Simulation summary

amorphous InGaZnO4 of low density (4.75 g/cm³), O atom (bonded to 2 In, 1 Ga and 1 Zn; 3.13 Å from the defect) at an O vacancy (charge 0; the missing O was bonded to 3 In; nearest metals In at 1.7 Å, In at 1.9 Å, In at 2.0 Å, Zn at 3.1 Å and Zn at 3.4 Å) by DFT-r2SCAN (remark: not checked against measurements; a learned potential made the glass; with the core hole its sign may differ) → initial-state O 1s binding energy relative to the average for oxygen in the defect-free film 0.17 eV, O 1s binding energy shift without final-state effects, relative to the same atom in the absence of the defect -0.06 eV
gaseous B(NH2), name: amidoboron by ωB97X-D3(BJ) → mode 1 harmonic frequency (6 modes sorted low to high) 437 1/cm, mode 2 harmonic frequency (6 modes sorted low to high) 619 1/cm, mode 3 harmonic frequency (6 modes sorted low to high) 1279 1/cm, mode 4 harmonic frequency (6 modes sorted low to high) 1577 1/cm, mode 5 harmonic frequency (6 modes sorted low to high) 3569 1/cm, mode 6 harmonic frequency (6 modes sorted low to high) 3673 1/cm
hexagonal aluminium nitride [P6₃mc], wurtzite phase, under uniaxial compressive stress in the [101̄0] direction by DFT-r2SCAN (remark: on a coarse k-mesh that may miss the band edges) → band gap at the r2SCAN maximum stress 4.47 eV
aqueous conversion of [Fe(NH3)4(H2O)2]²⁺ (octahedral, quintet) to [Fe(NH3)4(H2O)]²⁺ (trigonal bipyramidal, quintet), reaction balanced with liquid water by LC-ωPBE-D3(BJ)/SMD//B3LYP-D4 with no outer waters (remark: not checked against measurements; a species may have a lower form) → standard Gibbs energy change (ΔG°, 25 °C) 2.0 kJ/mol